[PBEsol] intermetallic FeNi2 (I4/mmm), cobalt dopant on an iron site, Co doping level: 20%: DOS near E_F (about ±0.4 eV) = 1.014 states/eV per atom, spin polarization around the Fermi energy = -46.13 %, net magnetic moment of the simulation cell (spin only) = 17.89 μB, largest atomic spin magnetic moment = 2.578 μB
[r²SCAN] ordered Ta0.5Nb0.5W (P2/m): DOS near E_F (about ±0.4 eV) = 0.670 states/eV per atom
[r²SCAN] A15 V3Ir, nickel dopant on an iridium site, Ni doping level: 25%: DOS near E_F (about ±0.4 eV) = 0.855 states/eV per atom
[r²SCAN] barium aluminum phosphide BaAl2P2 (P63/mmc), germanium dopant on a phosphorus site, Ge doping level: 6.25%: DOS near E_F (about ±0.4 eV) = 0.116 states/eV per atom
[LDA] ordered Sn0.125Si0.375Ge0.5 (P3m1), antimony dopant on a tin site, 1 of 4 replaced: DOS near E_F (about ±0.4 eV) = 0.123 states/eV per atom
[PBEsol] Na2BaNBr (P4/mmm), Cd substituting for Na, 25% Cd: DOS near E_F (about ±0.4 eV) = 0.189 states/eV per atom
[r²SCAN] rhenium boride Re7B3 (P63mc), sulfur dopant on a boron site, S doping level: 8.33%: DOS near E_F (about ±0.4 eV) = 0.508 states/eV per atom
[PBEsol] rock salt SnAs (Fm-3m) (remark: doubtful): DOS near E_F (about ±0.4 eV) = 0.356 states/eV per atom